DFT results

zinc manganese tin oxide (ZnMn2SnO6) in R3 (spins antiparallel between neighbouring (0001) planes) was studied in r2SCAN, where its computed band gap equals 1.0 eV.